Calculated properties

## O_i in a-InGaZnO4, at a site where it rests at charge 0 as a peroxide ion, with O bonded to Ga at 1.91 Å, Ga at 2.08 Å, and O bonded to Zn at 2.00 Å, In at 2.17 Å, Fermi level at the conduction band minimum, against ½O2
HISS results
remark: a learned potential made the glass; not checked against measurements, and a related check on crystals missed; one site in one model; includes a lasting rearrangement of the glass
energy required to form the defect in charge state -2: -1.82 eV